[LAK on r2SCAN geometries] amorphous In-Ga-Zn oxide (In:Ga:Zn = 1:2:1), O atom (bonded to 2 In and 2 Ga; 3.45 Å from the defect) at an O vacancy holding one H (charge -1; as H on metal; the missing O was bonded to 1 In, 2 Ga and 1 Zn; nearest metals Ga at 1.8 Å, In at 2.0 Å, In at 2.2 Å, Zn at 2.5 Å and In at 3.2 Å) (remark: such values missed their lab check; a learned potential made the glass; the structure isn't a minimum in HSE06; metals trap two of the electrons, and in HSE06 such forms are almost never as stable as charge +1): oxygen-17 quadrupolar coupling C_Q = 3.37 MHz
[HSE06 on r2SCAN geometries] amorphous InGaZnO4 with a low mass density of 5.53 g cm⁻³, O atom (bonded to 2 In and 1 Ga at 1.83 to 2.13 Å) (the lower in coupling of 2 such), defect-free, quenched sample 6 (remark: such values missed their lab check; a learned potential made the glass; the sign means little, as η is near 1): oxygen-17 quadrupolar coupling C_Q = 4.74 MHz